Calculated properties

| Crystal | Space group | Case | Method | Result |
|---|---|---|---|---|
| Ir₅Pt | Cmmm | - | SevenNet-0 (machine-learned potential) | formation energy 0.03 eV/atom |
| KLaTi2O6 | Amm2 | S substituting for O (site 3 of 3), 1 in 24 | DD-PBE0 | calculated width of the largest electronic gap close to EF 3.380 eV; calculated HOMO-LUMO gap 3.380 eV |